Simulation summary

Co$_4$CuAl$_3$ (space group P4mm) by PBEsol -> volume per atom 12 Å³/atom
Co3FePdNi3 (space group P4mm) by r2SCAN (remark: doubtful: the cell isn't fully relaxed) -> net magnetic moment μ 1.4 μB per atom
Mn$_5$Ga$_2$Ge (space group I$\bar{4}$m2) by PET-OMat-S (machine-learned potential) (remark: not the ground state) -> modulus of rigidity (Hill average) 81.09 GPa, Young's modulus (Voigt–Reuss–Hill average) 204.3 GPa, highest Γ-point phonon frequency of the simulation cell 288.0 cm^-1, Voigt-Reuss-Hill Poisson ratio ν$_{VRH}$ 0.260, polycrystalline longitudinal sound velocity 5.593 km s⁻¹, polycrystalline transverse sound velocity 3.186 km s⁻¹
NaBaCoH$_6$ (space group F$\bar{4}$3m) by PBEsol -> modulus of rigidity (Hill average) 16.80 GPa, Young's modulus (Voigt–Reuss–Hill average) 43.82 GPa, C11 67.08 GPa, C12 22.37 GPa, C44 13.86 GPa
Co$_5$Cu$_7$ (space group Cmmm) by HSE06 (remark: doubtful) -> formation enthalpy 0.0 eV/atom
HfV2C2 (space group R-3m), +3% uniaxial strain along [11-20] by PBEsol -> volume per atom 12 Å³/atom
ScTaCoSi2 (space group C2/m), at 2 GPa by r2SCAN -> maximum first-shell Co–neighbour separation r$_{max}$ 2.293 angstrom, volumetric change -1.095 %
TiPd$_2$In (space group P4/mmm) by MACE-MPA-0 (machine-learned potential) -> volume per atom 17 Å³/atom
Pt$_2$Pd$_3$Si$_4$ (space group P3m1) by PET-OMat-S (machine-learned potential) -> minimum optical phonon frequency ω$_{min}$ at the Γ point (imaginary modes negative) 34.77 cm^-1
C18H10Te2 (space group P21/c) by rVV10 -> bulk elastic modulus 13 GPa
C$_5$H$_8$Te$_3$ (space group C2/c) by r2SCAN+D3(BJ) -> calculated band-gap energy 1.1 eV
Cd$_3$In (space group Pm$\bar{3}$m), +0.8% biaxial strain in the (001) plane by PBEsol -> volume per atom 22 Å³/atom
MgGaScSe2STe (space group P1, No. 1) by HSE06 -> volume per atom 28 Å³/atom
Zn$_3$SnSe$_2$Te$_2$ (space group P4/mmm) by PET-OMAD-S (machine-learned potential) -> formation enthalpy -0.2 eV/atom
Mn$_5$Fe$_2$Co$_7$ (space group P4/mmm) by MEAM (force field) -> volume per atom 11 Å³/atom
Fe$_2$In$_3$ (space group P$\bar{3}$m1) by MACE-MPA-0 (machine-learned potential) -> volume per atom 19 Å³/atom
Be$_2$Ge$_2$P$_3$Bi (space group C2) by PET-MAD-S 1.6 (machine-learned potential) (remark: without LO-TO splitting) -> highest-frequency Γ mode without LO–TO splitting 574 cm^-1
CaInSn$_4$ (space group Immm), on the lattice of SrInSn4 by r2SCAN -> mean density of states in a window of roughly ±0.2 eV centred on E$_F$ 0.398 states/eV per atom
BaCaRuInO$_6$ (space group F$\bar{4}$3m) by r2SCAN (remark: not the ground state) -> formation enthalpy -2.1 eV/atom
SrCa3Hf4Sb8 (space group R-3m), at 2 GPa by SG4 -> mean density of states in a window of roughly ±0.4 eV centred on E$_F$ 0.259 states/eV per atom
NaMnPO$_5$ (space group P$\bar{1}$), +3% shear strain between [001] and [010] by r2SCAN (remark: doubtful) -> hole effective mass m$_h$* harmonically averaged over directions 1.943 m₀
Sn$_2$HgSeTe$_2$ (space group I4/mmm) by SevenNet-l3i5 (machine-learned potential) -> bulk elastic modulus 24 GPa
W$_3$CrO$_{12}$ (space group Cm), at 15 GPa by rev-vdW-DF2 (remark: doubtful) -> hole effective mass m$_h$* harmonically averaged over directions 1.546 m₀
PbGe$_3$Te$_4$ (space group Pm) by r2SCAN-L (remark: doubtful: the cells may differ in a second way, such as a distortion that only some of them made, so their differences needn't come from the stated change) -> photon energy at which the absorption coefficient reaches 10 μm⁻¹ 1.150 eV, reflectance (589 nm) 56.33 %, refractive index at a wavelength of 589 nm 5.195, imaginary refractive index (589 nm) 3.034, refractive index at a wavelength of 193 nm 0.810, imaginary refractive index (193 nm) 1.609
TiFeN (space group P4/nmm) by r2SCAN (remark: doubtful: two programs disagree under PBEsol) -> average nearest-neighbor distance ⟨d$_{NN}$⟩ 1.997 angstrom, average distance from the Fe site to the atoms in its nearest-neighbour shell 1.962 angstrom
K$_2$Li$_2$HfS$_4$ (space group C2/m), +1.12% shear strain between [010] and [001] by r2SCAN+rVV10+SOC (remark: doubtful) -> m$_e$* 0.55 m₀
YRu$_3$AlSn (space group P6$_3$/mmc) by LDA -> formation enthalpy -0.2 eV/atom
V$_2$InC (space group P6$_3$/mmc) by PET-OMat-S (machine-learned potential) -> formation enthalpy -0.4 eV/atom
NbMoCu$_3$Al$_3$ (space group Pmm2) by PBEsol -> volume per atom 14 Å³/atom
PbV$_5$Ge$_6$ (space group C222), on the lattice of PbSi5Ge6 by r2SCAN -> net magnetic moment μ 1.0 μB per atom
SrRh2SiGe (space group P4/nmm) by SCAN (remark: doubtful) -> mean density of states in a window of roughly ±0.2 eV centred on E$_F$ 0.507 states/eV per atom
ordered Ga$_{0.5}$Al$_{0.5}$P$_{0.75}$Sb$_{0.25}$ (space group R3m) by PET-MAD-S 1.6 (machine-learned potential) -> modulus of rigidity (Hill average) 39.56 GPa, Young's modulus (Voigt–Reuss–Hill average) 99.75 GPa, C11 125.1 GPa, C12 42.30 GPa, C13 35.87 GPa, C33 147.4 GPa